Computed values

Within PET-MAD-S 1.6+D3(BJ) (machine-learned potential), Zn5Hg2S7 (space group I-4m2) (-2% biaxial strain in the (001) plane) is found to have a volume of 20.6 Å^3/atom.
Within PBEsol, NiCo4Fe (space group P6/mmm) (on the lattice of FeCo4Pt) is found to have a magnetic moment per atom of 1.66 Bohr magnetons per atom.
Within SevenNet-l3i5 (machine-learned potential), Ga4CoRuSc3 (space group P-6) is found to have a frequency of the lowest Γ-point optical mode (negative values denote imaginary frequencies) of 84.37 cm-1.
HgNiPt4 (space group P4/mmm) was studied in LDA, where its magnetic moment per atom equals 0.19 Bohr magnetons per atom.
Within HSE06, MnNiGe (space group P63/mmc) (spins up-up-down-down) is found to have a calculated band gap E_g of 0.00 eV.
Within DD-PBE0, SrLiSeF (space group P4/nmm) is found to have a calculated direct gap E_g,dir of 4.782 eV.
BiAuS (space group P1) (on the lattice of CuBiS) was studied in HSE06 (remark: doubtful), where its calculated direct gap E_g,dir equals 0.894 eV.
Within PBEsol, Hg3Cd2Te5 (space group I-4m2) is found to have an E_form of -0.23 eV/atom.
Sb2Al2NAs3 (space group P-4m2) was studied in LDA, where its E_form equals 0.05 eV/atom.
Within r²SCAN, Sn3Fe3Cr2 (space group Pmmm) is found to have an average DOS within approximately ±0.2 eV of the Fermi level of 0.550 states/eV per atom, a spin polarization around the Fermi energy of -4.01 % and a maximum site-projected spin moment of 2.809 Bohr magnetons.
Within r²SCAN, KRbH2I4 (space group I422) (+3% uniaxial strain along [100]) is found to have an elastic strain energy of 1.389 meV atom⁻¹ and a stress along the uniaxial loading direction (positive for tension) of 0.414 GPa.
Within HSE06, 6H-Ta2SrBa3O9 (+1.6% biaxial strain in the (0001) plane) is found to have a calculated band gap E_g of 5.62 eV.